crystal; case; functional; remark; result
bilayer of H-MoSeTe (Se-Mo-Te from the bottom) in AbA AcA stacking; sites lettered from the bottom, anions in capitals; HSE06-D3(BJ) on r2SCAN+rVV10 geometries; "not checked against measurements; sensitive to the layer spacing, which this method didn't relax"; energy measured from that of the AbA BaB registry 159.11 meV per unit cell
bilayer of H-WSTe (S-W-Te from the bottom) on H-WSTe (Te-W-S from the bottom) with its upper layer shifted 5/6 of the cell's long diagonal from AbA AcA stacking; sites lettered from the bottom, anions in capitals, AbA BaB is at 1/3; r2SCAN+rVV10; not checked against measurements; "energy measured from that of the AbA BaB registry 47.15 meV per unit cell; interlayer separation measured between the facing planes of atoms 3.402 Å"